Computed values

r2SCAN+rVV10 run on a-HfO2 (6.7 OH/nm²), reaction OH* + BuPO3H2 → O2P(OH)Bu* + H2O (BuPO3H2 = butylphosphonic acid), 1.19 nm² cell (remark: one patch of a glass that a learned potential made) finished: partial charge of the reacting Hf atom at the transition state from Bader analysis = 2.73 e, partial charge of the reacting H atom at the transition state from Bader analysis = 0.66 e
r2SCAN+rVV10 run on α-cristobalite SiO2(101) with 4.9 single silanols per nm², reaction O-Hf(C5H5)(NMe2)2* + H2O2 → O-Hf(C5H5)(NMe2)(OOH)* + HNMe2 (co-reactant's ligand exchange; following O-H* + HfCp(NMe2)3 → O-Hf(C5H5)(NMe2)2* + HNMe2; the grafted Hf is bonded to one O of the surface), 1.63 nm² cell finished: QTAIM (Bader) charge of the reacting Hf atom at the transition state = 2.50 e, QTAIM (Bader) charge of the reacting N atom at the transition state = -1.26 e